[rev-vdW-DF2] Hf in place of one Si atom 2.3 Å below the Mo/Si-terminated tetragonal MoSi2(110) surface (remark: this method missed its lab check on pure metals): E_f(Hf_Si) with respect to solid Hf and Si = 1.32 eV, segregation energy E_seg with respect to the same type of site at a depth of 4.5 Å (negative if this site is favoured) = -0.19 eV
[RPBE//rev-vdW-DF2] Al(CH3)2Cl adsorbed on Al-terminated RuAl(100) precovered with 16.7 O per nm², in-plane cell area 1.07 nm² (remark: the same calculation in rev-vdW-DF2 missed its lab check on clean surfaces; the surface itself rearranges; the layer rearranges into a lower form than its reference; it may split as it lands; the layer has a lower arrangement that the search missed): adsorption energy, with more negative values meaning stronger binding = -1.57 eV
[DFT-r2SCAN] AlP (F-43m) with 6.25% of the Al atoms replaced by Sn (1.5×10²¹ cm⁻³), neutral dopants in a periodic supercell, undoped r2SCAN lattice parameters (remark: not checked against measurements): average linear lattice expansion if the cell were free to relax = 0.351 %, relative change in lattice parameter per unit dopant concentration = 2.31 Å3, theoretical bandgap shift caused solely by the dopants' lattice strain = 0.019 eV
[DD-PBE0 on r2SCAN geometries] single La interstitial in low-density amorphous SiO2, most stable site in each amorphous cell, cell-averaged (remark: not checked against measurements; the glass is a bond-switching model): transition level ε(2+/+) measured from the VBM = 5.14 eV, transition level ε(+/0) measured from the VBM = 8.10 eV
[DFT-r2SCAN] indium zinc oxide (amorphous, 1 In per 2 Zn), O atom (bonded to 2 In and 2 Zn; 3.58 Å from the defect) at interstitial H (charge -1; as a hydroxyl; nearest metals Zn at 2.7 Å, In at 2.7 Å, Zn at 2.8 Å, Zn at 3.1 Å and Zn at 3.1 Å) (remark: such values missed their lab check; a learned potential made the glass; it may ionize in a larger cell; metals trap two of the electrons, and in HSE06 such forms are almost never as stable as charge +1; includes a lasting rearrangement of the glass): electric quadrupole coupling constant C_Q of the O-17 nucleus = 3.37 MHz, asymmetry parameter of the nuclear quadrupole interaction = 0.63
[RPBE//rev-vdW-DF2] CH2CH2I on Cl-precovered Mo(110) (8.9 Cl/nm²), in-plane cell area 1.12 nm² (remark: the same calculation in rev-vdW-DF2 missed its lab check on clean surfaces; the layer rearranges into a higher form than its reference, and a lower one may exist; an adsorbed state may be short-lived): ΔE_ads relative to the clean surface (positive = weaker adsorption) = 1.98 eV
[HISS] missing O atom near the interface of amorphous La2O3 with amorphous HfO2, d = 2.3 Å into a-La2O3 from interface 1, 4 La nearest neighbors, EF − EV(a-La2O3) = 0, O2-molecule chemical potential (remark: one site in one model; not converged with the cell's size; not checked against measurements): E_f (q = -2) = 15.86 eV
[r2SCAN on HSE06 geometries] monoclinic hafnium oxide in P21/c, carbon–lithium complex (C_O–Li_i), charge 0, spin 1/2, on the O site with 4 Hf at a mean 2.20 Å, about C1 symmetry, nucleus: O with 3 Hf at 2.04 to 2.15 Å, 2.9 Å from the atom with the most spin (remark: in a test radical the isotropic part was over 25% off the all-electron value): a_iso(¹⁷O) = -11.0 MHz, anisotropic part b of the ¹⁷O hyperfine interaction (A∥ = a_iso + 2b) = -4.99 MHz
[TASK on r2SCAN+rVV10 geometries] Mo-site-doped 2H-MoTe2 (P63/mmc) with an atomic ratio Sn/(Mo + Sn) of 4.17% (5.4×10²⁰ cm⁻³), layered crystal in bulk form, neutral dopant superlattice, r2SCAN+rVV10 cell parameters of the undoped host, SOC excluded (remark: not checked against measurements): mag. moment/dopant = 2 μ_B, Sn local moment = -0.03 μ_B, magnetic moment on the neighbours of Sn = -0.16 μ_B
[r2SCAN with a full core hole] amorphous oxide with a metal composition of In:Ga:Zn = 10:1:1, O atom (neighbours In at 2.07 Å (which has 5 O), In at 2.08 Å (5 O), In at 2.17 Å (6 O); 2.62 Å from the defect) at an O vacancy (charge 0; the missing O was bonded to 3 In and 1 Zn; nearest metals In at 2.1 Å, In at 2.1 Å, Zn at 2.6 Å, In at 2.9 Å and Zn at 3.7 Å) (remark: such values missed their lab check; a learned potential made the glass): O K-edge absorption onset shift relative to the same atom without the defect = -0.64 eV, centre-of-gravity shift of the O K-edge absorption spectrum with respect to the same atom in the defect-free cell = -0.09 eV
[r2SCAN molecular dynamics] H-passivated Si(111) (initially one H per top-layer Si) with HCl added at a coverage of 2.6 nm⁻², recoil ejection of Si from the surface, kick along the outward normal to the Si atom and not to its ligands, which has 1 Si-Si and 3 Si-Cl bonds to the surface or its ligands and lies 0.82 Å below the highest atom, 1.15 nm² cell at 0 K (remark: this method missed its lab check on differences between elements' cohesive energies; may be off, as the trajectory didn't conserve energy well; from the kinematics of one elastic head-on hit from behind, so not a sputtering threshold): min. He ion impact energy for threshold recoil = 10.6 eV, min. Ne ion impact energy for threshold recoil = 4.74 eV, min. Ar ion impact energy for threshold recoil = 4.76 eV, min. Kr ion impact energy for threshold recoil = 6.14 eV, min. Xe ion impact energy for threshold recoil = 7.95 eV, threshold electron energy for knock-on ejection = 56.0 keV
[PBE0-D3(BJ)/SMD//B3LYP-D4] the aqueous oxidation of the Si-Sn bond of SiH3-SnH3 (a cluster model of SiGeSn) by peracetic acid, 3 further explicit waters, etchant at 1 mol/L, multistep oxidation (remark: this method missed its lab check; no saddle was found, so a constrained structure stands in for it): ΔG‡(TS1) vs. separated reactants (Si–O formation, 25 °C) = 89.7 kJ/mol
[DFT-HSE06] wurtzite ZnO in P63mc, Al on Zn's site next to Cu on Zn's site, charge +1, spin 1/2, about Cs symmetry: total spin population on the Al atoms = 0.00 electrons, total spin population on the Cu atoms = 0.79 electrons, total spin population on the O atoms = 0.20 electrons, total spin population on the Zn atoms = 0.01 electrons
[r2SCAN + a Boltzmann size-effect model] Nb5B6 in Cmmm, (111) top surface, current along [10-1], single crystal with fully diffuse surfaces, with the a axis shorter than b (remark: not checked against measurements; its bulk resistivity comes from a calculation that missed its lab check): square-wire resistivity at 295 K and 5 nm linewidth = 33.9 μΩ-cm, square-wire resistivity at 295 K and 10 nm linewidth = 23.1 μΩ-cm, square-wire resistivity at 295 K and 20 nm linewidth = 17.5 μΩ-cm
[PBE0-D3(BJ)//ωB97X-D3(BJ)] SiH2I2 + CH3SH → SiH2ISCH3 + HI (gas-phase protonolysis) (remark: the same calculation in ωB97M-V missed its lab check on activation energies; part of the path wasn't followed, so the barrier may be higher): ΔH‡(298 K) relative to separated reactants on the singlet surface = 47.7 kJ/mol
[ωB97M-V/SMD//B3LYP-D4 with 12 explicit outer waters] [Zn(CH2N5)(OH)(H2O)3] species in an aqueous medium, trigonal bipyramidal, singlet, ligand bound by 1 ring N; ligand, in any protonation state: 5-aminotetrazolate: net intrinsic atomic orbital charge of the outer-sphere water molecules = -0.05 e
[DFT-r2SCAN] ordered Hf0.5Zr0.5O2 in Pc, nitrogen-for-oxygen substitution (N_O), at an O site coordinated by 2 Hf and 2 Zr (mean distance 2.19 Å), magnetic moment 1 μB in charge state +4 and 0 μB in charge state +3 (remark: it has rearranged away from the named sites; one charge is never the lowest (negative U); this method missed its lab check): transition level ε(4+/3+) measured from the VBM = 0.35 eV, transition level ε(4+/3+) measured down from the CBM = 4.11 eV
[PBE0-D3(BJ)/SMD//B3LYP-D4 with 12 explicit outer waters] conversion of aqueous [Y(C2H4NO2)(H2O)6]²⁺ to [Y(C2H4NO2)2(H2O)4]⁺ with uptake of one C2H4NO2⁻ and loss of 2 H2O, ligand, in any protonation state: glycinate (remark: the same calculation in ωB97M-V/SMD missed its lab check; the method's mean absolute error on like measurements is 3.3 log units): log stability constant (log₁₀ K) at 25 °C = 4.6
[DFT-r2SCAN] W in Pm-3n, A15 structure, in shear on (011) along [100], other stresses relaxed: interatomic distance of the W-W neighbours stretched most by the load at 17.5% strain in shear = 2.985 Å, interatomic distance of the W-W neighbours stretched most by the load at 21% strain in shear = 3.018 Å, interatomic distance of the W-W neighbours stretched most by the load at 24.5% strain in shear = 3.049 Å, interatomic distance of the W-W neighbours stretched most by the load at 25.8% strain in shear = 3.060 Å, interatomic distance of the W-W neighbours stretched most by the load at 28% strain in shear = 3.078 Å, interatomic distance of the W-W neighbours stretched most by the load at 31.5% strain in shear = 3.109 Å
[rev-vdW-DF2//r2SCAN+rVV10] NH2/NH-terminated β-Si3N4(10-10) (4.5/4.5 per nm²) after swapping 4.5 NH2 per nm² for F, surface area of 1.32 nm² per cell: vacuum level shift relative to the unmodified surface, referenced to the electrostatic potential deep in the slab = 1.74 eV
[DFT-r2SCAN] amorphous InGaZnO4, Ga atom (bonded to 5 O; 3.04 Å from the defect) at an O vacancy with one H 2.6 Å away (charge -1; as H on metal; the missing O was bonded to 1 In, 1 Ga and 1 Zn; the metals nearest to the vacant site are In at 1.5 Å, Ga at 1.6 Å, Ga at 2.6 Å, Ga at 3.5 Å and Ga at 3.6 Å) (remark: such values missed their lab check; a learned potential made the glass; the structure isn't a minimum in HSE06; metals trap two of the electrons, and in HSE06 such forms are almost never as stable as charge +1): ⁷¹Ga quadrupolar coupling constant C_Q = 9.6 MHz, asymmetry parameter of the nuclear quadrupole interaction = 0.65
[r2SCAN ΔSCF on r2SCAN+rVV10 geometries] clean Al(111), C atom (in C6O5W; bonded to O and W; one of 5 alike) of reacted W(CO)6 (split into C6O5W (on Al) and O (on Al)), adsorbed at an areal density of 0.91/nm² (remark: its lab check passed, but had no case like this; other products may be lower): EB(C 1s) (EF = 0, calibrated to one experimental line) = 286.04 eV
[rev-vdW-DF2] Q³ α-cristobalite SiO2(101) surface (4.9 SiOH nm⁻²), band of the O-H stretch of weakly hydrogen-bonded OH bonded to Si (the higher in wavenumber of 2 such; one mode per cell) at the reacting site after the step O-Ru(C5H5)* + H2O + H2O → O-Ru(OH)* + CpH + H2O (earlier: RuCp2 binds at O-H and loses Cp as CpH), in-plane cell area of 1.6 nm² (remark: such values missed their lab check in r2SCAN+rVV10; the product may have lower forms): band position (harmonic approximation) = 3590 cm⁻¹
[optB88-vdW//rev-vdW-DF2] HCOOH* → COOH* + H* step on an Ru(0001) slab with 1.3 chd per nm² already adsorbed, 1.59 nm² cell, chd: 1,3-cyclohexadiene (remark: the same calculation in rev-vdW-DF2 missed its lab check on clean surfaces' barriers; the search may have missed a lower arrangement of the layer): activation energy from the adsorbed reactant = 0.28 eV, reverse activation barrier from the separately adsorbed products = 0.99 eV
[DFT-r2SCAN] molybdenum mononitride in Pnma, vanadium-for-molybdenum substitution (remark: not checked against measurements; the perfect host can distort, which makes this less sure): V impurity formation energy, referenced to bulk V and bulk Mo = -1.35 eV
[PBE0-D3(BJ)/SMD//B3LYP-D4] the aqueous cleavage of the Y-O bond of Y(OH)2(H2O)-OSi(OH)3 (a cluster model of a silicate of Y) by H3PO4, 3 further explicit waters, etchant at 1 mol/L, a path on which the metal first binds the new group (remark: this method missed its lab check; includes the metal's uptake of water; the metal may hold too few waters; forms with a further bridge, which can be much lower, were left out): relative Gibbs energy of the post-reaction complex (25 °C, separated reactants as zero) = -118.0 kJ/mol
[DFT-r2SCAN] Si vacancy near the SiO2/Si0.5Ge0.5(001) interface (Si0.5Ge0.5 strained to Si), at a depth of 0.6 Å in amorphous SiO2 from interface 1, with 1 Ge, 2 O and 1 Si nearest neighbors (remark: one site in one model; its rebonding leaves an atom further out short of a bond; not converged with the cell's size; the same calculation in HSE06 missed its lab check): effective correlation energy U for defect charge q = -1 = 0.57 eV
[r2SCAN ΔSCF on r2SCAN+rVV10 geometries] bare Ta(110), surface Ta atom (bonded to 10 Ta, and to 2 C and 2 O of the adsorbate; level with the adsorbate-free surface's top heavy atom; one of 2 alike) beside intact adsorbed Mo(CO)6, coverage 0.81 per nm² (remark: its lab check passed, but had no case like this): EB(Ta 4f7/2) (EF = 0, calibrated to one experimental line) = 22.41 eV, Ta 4f7/2 chemical shift referenced to the substrate's own Ta 4f7/2 line = 0.84 eV, initial-state term of ΔEB(Ta 4f7/2) relative to the substrate line = 0.77 eV, final-state relaxation term in BE(Ta 4f7/2) − BE(substrate Ta 4f7/2) = 0.07 eV
[HSE06-D3(BJ)//r2SCAN+rVV10] hydroxylated (110) face of rutile SnO2 with 4.7 terminal OH and 4.7 bridging OH per nm², reaction O-H* + O-Sn(OMe)3* → (O)2Sn(OMe)2* + MeOH (later ligand exchange; following O-H* + Sn(OMe)4 → O-Sn(OMe)3* + MeOH; the grafted Sn is bonded to one O and one OH of the surface), A = 1.29 nm² per surface cell (remark: r2SCAN+rVV10 missed its lab check on barriers; a lower path may exist; sensitive to the slab's thickness; the starting surface has a lower form): barrier height = 0.53 eV, backward barrier from the adsorbed products = 0.36 eV, Ea,overall incl. desorption (largest energy increase from any state to a later one) = 0.91 eV
[DFT-r2SCAN] ordered Ga0.25Al0.75P in P-43m, potassium-for-gallium substitution (K_Ga), chemically ordered alloy: d_min(K–P), q = +1 = 2.86 Å, off-center distance of the K dopant, charge state +1 = 0.61 Å, d_min(K–P), q = 0 = 2.80 Å, off-center distance of the K dopant, charge state 0 = 0.62 Å, d_min(K–P), q = -1 = 2.76 Å, off-center distance of the K dopant, charge state -1 = 0.45 Å
[r2SCAN+rVV10] amorphous As2Se3, one Ar atom, at one cell's lowest site, centred 3.25 Å from the nearest atom of the undisturbed glass, closest contact Ar to Se 3.57 Å (remark: not checked against measurements; a learned potential made the glass): binding energy of the dissolved species in the host (free gas as zero, negative if bound) = -0.17 eV, zero-point energy correction to the solution energy = 0.01 eV
[ωB97X-D3(BJ)] transition state of the gas-phase ligand exchange Ni(CH2CHCH2)Cp + SiH(CH3)3 → NiHCp + Si(CH2CHCH2)(CH3)3, on the S = 1 surface: magnitude of the imaginary wavenumber = 94 cm⁻¹, length of the additional Ni-Si bond between the two reactants = 2.57 Å, Mayer bond index of the additional Ni–Si bond joining the two reactants = 0.32, sum of Hirshfeld atomic charges Σq over the fragment from reactant 1 = 0.12 e, sum of atomic spin populations over the first reactant = 1.86